* InN (P63mc), Ca on In's site at the inversion domain boundary of the type IDB* on (10-10), charge -1: PBEsol on r2SCAN geometries (remark: not checked against measurements) segregation energy at the site closest to the fault plane (negative = bound) -0.095 eV
* hydroxylated α-cristobalite SiO2(101) (4.9 OH/nm², single silanols), etch step (*O)3Si(CH3) + HF(g) + H2O(g) → (*O)2SiF(CH3) + *OH + H2O(g) (HF breaking the Si-O back bond, with H2O as the proton's relay), periodic slab with a lateral area of 1.63 nm²: rev-vdW-DF2//r2SCAN+rVV10 (remark: not checked against measurements) total adsorption energy of the two co-adsorbed reactants (negative for exothermic adsorption) -1.32 eV, reaction energy from separated reactants to separated products 0.70 eV, overall reaction energy at the best site identified (reactants and products both separated) -0.38 eV, reaction energy before product desorption (relative to isolated reactants) 0.32 eV
* acetic acid adsorbed on fluorinated anatase TiO2(101), with 5.2 terminal F and 5.2 bridging F per nm², intact molecule, surface coverage 0.86 nm^-2: r2SCAN+rVV10 Bader charge on the adsorbate (net, positive for electron loss) 0.14 e, vacuum-level change caused by the adsorbate -0.98 eV
* the gas-phase reaction SiH3(NSi2H6) + HF → SiH3F + disilazane, NSi2H6: disilylamido: r2SCAN-D4//PBE0-D3(BJ) (remark: not checked against measurements; the barrier from the reactants' complex may be much higher) H_TS − ΣH(separated reactants) at 298 K, one step 45.9 kJ/mol